r²SCAN+rVV10 predicts that a film of fluorite-type NiSi₂(111) on rhombohedral InGaZnO₄(11-20) (remark: this method failed a lab check: work of separation) has an ideal work of separation of 1.60 J/m^2.

r²SCAN+rVV10 predicts that a film of cubic BaF₂(110) on tetragonal CuBSe₂(110) has an ideal work of separation of 0.209 J/m^2, a minimum interfacial distance of 2.93 Å and an interface dipole potential step ΔV of -0.0794 eV.

r²SCAN+rVV10 gives Re(0001) on a spinel-type MgGa₂O₄(001) substrate (remark: this method failed a lab check: a work of adhesion's change between two substrates) an ideal work of separation of 1.14 J/m^2, a metal–substrate work of adhesion Wa (not exceeding 2σ_metal) of 1.14 J/m^2 and a Young's contact angle of 130 degrees.

r²SCAN+rVV10 predicts that a film of rock-salt LiF(100) on cubic MgS(100) has an ideal work of separation of 0.332 J/m^2, a minimum interfacial distance of 2.10 Å and an interface dipole potential step ΔV of -0.893 eV.

r²SCAN+rVV10 predicts that Fm-3m KF(100) on Pca21 Bi2MoO6(100) has an ideal work of separation of 0.630 J/m^2, a minimum interfacial distance of 2.26 Å and an interface dipole potential step ΔV of -2.02 eV.

r²SCAN+rVV10 predicts that Fm-3m TaC(100) on P63/mmc Tm(0001) has an ideal work of separation of 3.16 J/m^2, a minimum interfacial distance of 2.39 Å and a contact potential difference of 0.172 eV.

r²SCAN+rVV10 predicts that a film of cubic Si(110) on tetragonal Si₃Ge(112) [diamond structure (110)] has an ideal work of separation of 3.55 J/m^2, a minimum interfacial distance of 2.35 Å and an interface dipole potential step ΔV of 0.0610 eV.

r²SCAN+rVV10 predicts that a film of cubic NaCl(110) on tetragonal ZnF₂(100) has an ideal work of separation of 0.660 J/m^2, a minimum interfacial distance of 2.12 Å and an interface dipole potential step ΔV of -1.53 eV.

r²SCAN+rVV10 gives a film of hexagonal Co(0001) on rhombohedral PdCoO₂(0001) an ideal work of separation of 4.93 J/m^2, a minimum interfacial distance of 2.36 Å and a contact potential difference of 0.647 eV.

r²SCAN+rVV10 predicts that Tl(0001) on a Ti-terminated 211 MAX-type Ti₂AlC(0001) substrate has an ideal work of separation of 2.36 J/m^2, a metal–substrate work of adhesion Wa (not exceeding 2σ_metal) of 0.938 J/m^2, a Young's contact angle of 0 degrees and an equilibrium interfacial distance d0 of 2.51 Å.

r²SCAN+rVV10 gives a film of C15 MgCu₂(111) on cubic CaSe(100) (remark: this method failed a lab check: work of separation) an ideal work of separation of 1.06 J/m^2.

r²SCAN+rVV10 predicts that a film of perovskite YCrO₃(001) on orthorhombic LaCrO₃(001), coincidence cell 2 has an ideal work of separation of 3.80 J/m^2, a minimum interfacial distance of 1.96 Å and an interface dipole potential step ΔV of 0.00309 eV.

r²SCAN+rVV10 predicts that I4/mcm Zr2Si(101) on P63mc GaN(10-10) (remark: this method failed a lab check: work of separation) has an ideal work of separation of 2.68 J/m^2.

r²SCAN+rVV10 gives I-4 BAsO4(100) on Pm-3m CsHgF3(110) an ideal work of separation of 1.25 J/m^2, a minimum interfacial distance of 1.41 Å and an interface dipole potential step ΔV of 1.84 eV.

r²SCAN+rVV10 gives a film of trigonal Ta₂C(01-11) on hexagonal InN(11-20) (remark: this method failed a lab check: work of separation) an ideal work of separation of 3.31 J/m^2.

r²SCAN+rVV10 predicts that a film of orthorhombic CuTe(001) on hexagonal AlN(10-10) (remark: this method failed a lab check: work of separation) has an ideal work of separation of 0.439 J/m^2.

r²SCAN+rVV10 predicts that a film of orthorhombic RuP₂(101) on orthorhombic FeP₂(101) has an ideal work of separation of 4.01 J/m^2, a minimum interfacial distance of 2.24 Å and an interface dipole potential step ΔV of 0.256 eV.

r²SCAN+rVV10 predicts that a film of bcc Cs(110) on orthorhombic IrSi(010) has an ideal work of separation of 1.10 J/m^2, a minimum interfacial distance of 3.22 Å and a contact potential difference of -2.80 eV.

r²SCAN+rVV10 gives TiAl(101) on a ZrO₂(100) (polar orthorhombic hafnia type) substrate (remark: this method failed a lab check: a work of adhesion's change between two substrates) an ideal work of separation of 2.15 J/m^2, a metal–substrate work of adhesion Wa (not exceeding 2σ_metal) of 2.15 J/m^2 and a Young's contact angle of 87.2 degrees.

r²SCAN+rVV10 predicts that a film of cubic AlAs(110) on cubic Li₂S(110) has an ideal work of separation of 1.39 J/m^2, a minimum interfacial distance of 2.38 Å and an interface dipole potential step ΔV of 1.65 eV.

r²SCAN+rVV10 predicts that a film of rock-salt MgO(100) on cubic ScNiSb(100), coincidence cell 2 has an ideal work of separation of 0.890 J/m^2, a minimum interfacial distance of 1.94 Å and an interface dipole potential step ΔV of -0.862 eV.

r²SCAN+rVV10 gives a film of cubic ZnSe(110) on cubic ZrOS(110) an ideal work of separation of 1.10 J/m^2, a minimum interfacial distance of 2.32 Å and an interface dipole potential step ΔV of 0.412 eV.

r²SCAN+rVV10 predicts that a film of cubic YbHg(110) on zinc-blende AlSb(110) (remark: this method failed a lab check: work of separation) has an ideal work of separation of 1.42 J/m^2.

r²SCAN+rVV10 predicts that a film of cubic ScPt₃(100) on tetragonal PtS(112) (remark: this method failed a lab check: work of separation) has an ideal work of separation of 2.94 J/m^2.